First-principles data

CdS (space group P6$_3$mc), wurtzite structure, in shear on (10-10) along [-12-10], other stresses relaxed
functional: r²SCAN
ε$_⊥$ (normal to the slip plane) at shear strain γ = 1.4%: 0.0 %
ε$_⊥$ (normal to the slip plane) at shear strain γ = 3.5%: 0.1 %
ε$_⊥$ (normal to the slip plane) at shear strain γ = 7%: 0.3 %
ε$_⊥$ (normal to the slip plane) at shear strain γ = 10.5%: 0.8 %
ε$_⊥$ (normal to the slip plane) at shear strain γ = 14%: 1.2 %
ε$_⊥$ (normal to the slip plane) at shear strain γ = 17.5%: 1.8 %